{"formula": "bare monoclinic ZrO2(-111)", "case": "surface Zr atom (bonded to 5 O, and to 2 F of the adsorbate; 0.7 Å below the adsorbate-free surface's top heavy atom; one of 2 alike) beside reacted F2 (split into 2 × F (on Zr)), coverage 0.75 per nm²", "xc": "r²SCAN on r²SCAN+rVV10 geometries", "remark": "other products may be lower", "ground-state Bader charge of Zr [e]": 2.66, "Zr Bader charge (core-hole state, incl. hole charge) [e]": 2.71}